DFT results

Q: What does r²SCAN+rVV10 give for P42/nmc tetragonal Hf0.5Zr0.5O2:N (3.12% of anion sites) with charge-compensating V_O (1.56% of O sites) (film constrained in plane to the (001) net of the polar phase, biaxially strained by -2%, own lowest-energy orientation, alloy modeled by one Hf16Zr16O61N2 SQS)?
A: The average Bader charge per Hf atom is 2.72 e, the average Bader charge per Zr atom is 2.68 e, the average Bader charge per O atom is -1.36 e and the average Bader charge per N atom is -1.76 e.